HfPtS3Te in P3m1, uniaxially strained by +3% along [0001]; hybrid DFT (HSE06); computed band gap 0.80 eV
CsNa2As in Pmmn; DFT (PBEsol); formation energy -0.37 eV/atom
La2Pd2Al in Fdd2; DFT (PBEsol); volume 22.5 Å³/atom
Mn2CoSi3 in Cmmm; DFT (r2SCAN); net magnetic moment 0.00 μB/atom